{"compound": "non-crystalline HfO2 with an areal fluorine density of 6.7 atoms nm⁻²", "system": "tricarbonyl(2,3-dimethylbutadiene)ruthenium adsorbed, A = 1.19 nm², P = 10 Pa", "method": "transition-state theory on r2SCAN+rVV10", "remark": "not checked against measurements; one patch of a glass that a learned potential made; the slab has a lower form", "log10 θeq of the intact molecule at 250 °C, neglecting reactions": -4.1}
{"compound": "bare TiN(100)", "system": "tricarbonyl(trimethylenemethane)ruthenium adsorbed on a full inhibitor layer of pinacolborane (bound by HBpin → HBpin*; 2.2 per nm²), 1.78 nm² cell, gas at 10 Pa", "method": "transition-state theory on optB88-vdW//r2SCAN+rVV10", "remark": "not checked against measurements; with estimated vibrations", "log10 θeq of the intact molecule at 250 °C, neglecting reactions": -9.5}
{"compound": "Ru (0001), bare", "system": "bis(cyclopentadienyl)cobalt adsorbed on a full inhibitor layer of aniline (bound by aniline → C6H6N* + ½ H2; 1.9 per nm²), A = 1.57 nm², P = 10 Pa", "method": "transition-state theory on optB88-vdW//r2SCAN+rVV10", "remark": "not checked against measurements; with estimated vibrations", "log10 θeq of the intact molecule at 250 °C, neglecting reactions": -2.4}
{"compound": "W (110), bare", "system": "tetrakis(dimethylamido)hafnium adsorbed on a full inhibitor layer of (3-aminopropyl)triethoxysilane (bound by APTES → SiC7H18NO2* + C2H5O*; 1.3 per nm²), A = 1.48 nm², P = 10 Pa", "method": "transition-state theory on optB88-vdW//r2SCAN+rVV10", "remark": "not checked against measurements; its electronic state is in doubt; the reference layer relaxed to a lower form; with estimated vibrations", "log10 θeq of the intact molecule at 250 °C, neglecting reactions": -7.3}
{"compound": "OH-terminated amorphous SiO2 (4.1 OH nm⁻²)", "system": "bis(N,N'-diisopropylacetamidinato)cobalt adsorbed, A = 1.45 nm², P = 10 Pa", "method": "transition-state theory on HSE06-D3(BJ)//r2SCAN+rVV10", "remark": "not checked against measurements; one patch of a glass that a learned potential made; the slab has a lower form", "log10 θeq of the intact molecule at 250 °C, neglecting reactions": -3.3}
{"compound": "Cu(100) carrying one Cl per two surface atoms in fourfold hollows, c(2×2) ordered", "system": "MoO2Cl2 adsorbed, A = 1.01 nm², P = 10 Pa", "method": "transition-state theory on rev-vdW-DF2//r2SCAN+rVV10", "remark": "not checked against measurements", "log10 θeq of the intact molecule at 250 °C, neglecting reactions": -9.9}
{"compound": "Si(100)-(2×1), with one H on each dimer atom, carrying the product of Mo(cht)(CO)3 → Mo(cht)(CO)2* + CO", "system": "H2 adsorbed, A = 1.18 nm², P = 10 Pa", "method": "transition-state theory on optB88-vdW//r2SCAN+rVV10", "remark": "not checked against measurements", "log10 θeq of the intact molecule at 250 °C, neglecting reactions": -7.1}
{"compound": "a-Si3N4 with an areal density of 4.3 per nm² for NH2 and 4.3 per nm² for NH", "system": "tetrakis(dimethylamido)hafnium adsorbed on a full inhibitor layer of 1,2-ethanedithiol (bound by ethanedithiol + NH2* → C2H5S2* + NH3; 3.4 per nm²), less one molecule per cell,, A = 1.16 nm², P = 10 Pa", "method": "transition-state theory on optB88-vdW//r2SCAN+rVV10", "remark": "not checked against measurements; one patch of a glass that a learned potential made; the reference layer relaxed to a lower form; the slab has a lower form; with estimated vibrations", "log10 θeq of the intact molecule at 250 °C, neglecting reactions": -5.7}